| formula | case | functional | remark | result |
|---|---|---|---|---|
| otherwise hydrogen-covered silicon (110) face | band of the Si-H stretch of SiH bonded to three Si (mixed with the As-H stretch of AsH2 bonded to Ge; 2 modes per cell) at the reacting site after the step AsH3(g) → AsH2* + H* (at two bonded surface atoms (bare Ge and bare Ge)), cell area 1.3 nm² | PBEsol | the product may have lower forms | intensity-weighted band center in the harmonic approximation 2090 cm⁻¹ |
| the (30-32)[1-210] symmetric tilt grain boundary in hcp Hf | - | r²SCAN | not checked against measurements; may depend on the cell's size | work of separation per unit area 3.37 J/m2 |